PBEsol gives HfZrMoCu (space group F-43m) a second-order elastic constant C44 of 71.07 GPa, a directionally averaged bare plasma frequency of 4.825 eV, an orientationally averaged ρλ figure of merit of 10.10 10⁻¹⁶ Ω m², a ν_H of 0.329, a longitudinal acoustic velocity (polycrystalline average) of 4.752 km/s and a transverse wave speed c_T in a polycrystalline solid of 2.397 km/s.

PET-OMat-S (machine-learned potential) predicts that Pd2FeAu (space group P4/mmm) has a second-order elastic constant C44 of 66.20 GPa, a ν_H of 0.359, a longitudinal acoustic velocity (polycrystalline average) of 3.972 km/s, a transverse wave speed c_T in a polycrystalline solid of 1.865 km/s and a Debye temperature derived from elastic moduli of 252.1 K.

SevenNet-l3i5+D3(BJ) (machine-learned potential) gives NaInSnO4 (space group I-4) a second-order elastic constant C44 of 22.43 GPa, a ν_H of 0.356, a longitudinal acoustic velocity (polycrystalline average) of 3.689 km/s, a transverse wave speed c_T in a polycrystalline solid of 1.744 km/s and a Debye temperature derived from elastic moduli of 222.0 K.

PET-OMAD-S (machine-learned potential) predicts that Pt2AgGa (space group P4/mmm) has a second-order elastic constant C44 of 66.26 GPa, a ν_H of 0.354, a longitudinal acoustic velocity (polycrystalline average) of 4.039 km/s, a transverse wave speed c_T in a polycrystalline solid of 1.919 km/s and a Debye temperature derived from elastic moduli of 260.1 K.